DFT results

HSE06 predicts that orthorhombic Ra<sub>2</sub>ThO<sub>4</sub> in Pbam has a computed least direct gap of 4.33 eV and a density of 8.73 g/cm³.
PBE gives orthorhombic BaI<sub>2</sub> in Pnma a computed least direct gap of 4.11 eV.
HSE06 gives orthorhombic CoO(OH) in Pmn2<sub>1</sub> a computed least direct gap of 3.66 eV.
HSE06 predicts that triclinic TaTe<sub>2</sub>Br<sub>6</sub> in P-1 has a computed least direct gap of 1.43 eV.
HSE06 predicts that tetragonal Tl<sub>2</sub>CdSnS<sub>4</sub> in P4/nbm has a computed least direct gap of 1.47 eV.
r2SCAN+D3 predicts that triclinic Mg(HSO<sub>4</sub>)<sub>2</sub>·2H<sub>2</sub>O in P-1 has a computed least direct gap of 6.62 eV.
HSE06 predicts that orthorhombic K<sub>2</sub>Zn<sub>3</sub>SiAs<sub>4</sub> in C222 has a computed least direct gap of 1.01 eV.
r2SCAN+U predicts that triclinic LiNiMn<sub>2</sub>F<sub>7</sub> in P-1 has a computed least direct gap of 3.58 eV.